Computed values

DFT-PBEsol predicts that a 2D sheet of Pb2SSe (uniaxial ΔL/L0 = +1% along the in-plane direction orthogonal to a shortest lattice vector) (remark: doubtful) has a VBM depth below vacuum of 4.29 eV.
DFT-PBEsol predicts that a sheet of HfZrSe4 (-1.5% uniaxial strain along a shortest lattice vector) has a VBM depth below vacuum of 5.39 eV.
revPBE gives a 2D sheet of GaTlTe2 (uniaxial ΔL/L0 = +1.5% along the in-plane direction orthogonal to a shortest lattice vector) (remark: doubtful) a VBM depth below vacuum of 4.60 eV.
hybrid DFT (HSE06) predicts that a 2D sheet of ZnMgSn6O8 (+4% equibiaxial in-plane strain) (remark: doubtful) has a VBM depth below vacuum of 5.31 eV.
DFT-PBEsol gives a 2D sheet of W2SSe3 (remark: doubtful) a VBM depth below vacuum of 5.09 eV.
r2SCAN+D3(BJ) gives a sheet of SnCdSe2 (+3% uniaxial strain along a shortest lattice vector, other dimensions held) (remark: doubtful) a VBM depth below vacuum of 5.67 eV.
r2SCAN+rVV10 predicts that a sheet of W3S5Te (remark: doubtful) has a VBM depth below vacuum of 5.21 eV.
DFT-PBEsol predicts that a sheet of Sb2Te2S has a VBM depth below vacuum of 5.08 eV.
DFT-PBE gives a 2D sheet of MoWSe4 (ΔL/L0 = +3.6% along the in-plane direction orthogonal to a shortest lattice vector, other dimensions clamped) a VBM depth below vacuum of 5.20 eV.
DFT-PBE gives a 2D sheet of ZrSSe a VBM depth below vacuum of 5.71 eV.
MS2 predicts that a 2D sheet of ZnMgCl4 has a VBM depth below vacuum of 8.09 eV.
DFT-PBEsol predicts that a 2D sheet of Sn2S3Se (remark: doubtful) has a VBM depth below vacuum of 6.23 eV.
DFT-PBEsol predicts that a 2D sheet of WSSe (-1.2% equibiaxial in-plane strain) (remark: doubtful) has a VBM depth below vacuum of 5.74 eV.
DFT (r2SCAN) gives a 2D sheet of Bi2PbSe4 (ΔL/L0 = +3% along the in-plane direction orthogonal to a shortest lattice vector, other dimensions clamped) a VBM depth below vacuum of 6.21 eV.
DFT-PBEsol gives a sheet of Pb3Ge5S3Se5 (on the lattice of Sn3Ge5S3Se5) (remark: doubtful) a VBM depth below vacuum of 4.96 eV.
DFT-PBE predicts that a sheet of SnSe has a VBM depth below vacuum of 4.48 eV.
hybrid DFT (HSE06) predicts that a 2D sheet of TiHfS2Se2 (uniaxial ε = +1.5% along the shortest lattice translation) has a VBM depth below vacuum of 6.06 eV.
DFT (r2SCAN) predicts that a 2D sheet of GaSe has a VBM depth below vacuum of 6.07 eV.
DFT-PBE predicts that a 2D sheet of CrWO6 (remark: doubtful) has a VBM depth below vacuum of 8.98 eV.
DFT (LDA) gives a 2D sheet of GaInAl2TeSe3 (-1% equibiaxial in-plane strain) (remark: doubtful) a VBM depth below vacuum of 5.83 eV.
DFT-PBE gives a 2D sheet of Mo3S5Te (+1% equibiaxial in-plane strain) (remark: doubtful) a VBM depth below vacuum of 5.22 eV.
DFT-PBEsol predicts that a 2D sheet of Pd2TeSeS2 (+2% equibiaxial in-plane strain) (remark: doubtful) has a VBM depth below vacuum of 5.34 eV.
hybrid DFT (HSE06) predicts that a 2D sheet of TiSSe has a VBM depth below vacuum of 6.95 eV.
DFT (r2SCAN) predicts that a 2D sheet of W2S3Se (remark: doubtful) has a VBM depth below vacuum of 5.51 eV.
HSE06@PBE gives a 2D sheet of Sn5CdO6 (constrained to the MgSn5O6 lattice) (remark: doubtful) a VBM depth below vacuum of 5.59 eV.
DFT-PBE predicts that a 2D sheet of SnSSe (constrained to the PtSSe lattice) (remark: doubtful) has a VBM depth below vacuum of 5.99 eV.
DFT (r2SCAN) gives a 2D sheet of MoS2 a VBM depth below vacuum of 6.11 eV.
DFT (r2SCAN) predicts that a 2D sheet of MoSeTe (+1.2% equibiaxial in-plane strain) (remark: doubtful) has a VBM depth below vacuum of 5.72 eV.
DFT-PBE predicts that a 2D sheet of VSe2 has a VBM depth below vacuum of 5.55 eV.
r2SCAN+D4 gives a sheet of Sb2S3 a VBM depth below vacuum of 6.31 eV.
DFT (r2SCAN) gives a 2D sheet of WSeTe (+2.4% equibiaxial in-plane strain) (remark: doubtful) a VBM depth below vacuum of 5.49 eV.
DFT-PBEsol gives a sheet of BiSbTe3 a VBM depth below vacuum of 5.19 eV.